First-principles data

- orthorhombic ZnSc6S4 [Cmcm]: DFT-r2SCAN σ_abs/V for a small spherical nanoparticle in water at λ = 400–700 nm 31 μm²/μm³, σ_abs/V for a small spherical nanoparticle in water at λ = 700–1350 nm 7.0 μm²/μm³
- tetragonal ZrRuIrSn [I-4m2]: DFT-r2SCAN σ_abs/V for a small spherical nanoparticle in water at λ = 400–700 nm 7.7 μm²/μm³, σ_abs/V for a small spherical nanoparticle in water at λ = 700–1350 nm 4.6 μm²/μm³